DFT results

clean TiN(100) surface, reaction HfCl4 → HfCl3* + Cl*, 1.16 nm² cell by r2SCAN+rVV10 → Bader charge of the reacting Ti atom at the transition state 1.75 e, Bader charge of the reacting N atom at the transition state -1.92 e, Bader charge of the reacting Hf atom at the transition state 2.10 e, Bader charge of the reacting Cl atom at the transition state -0.73 e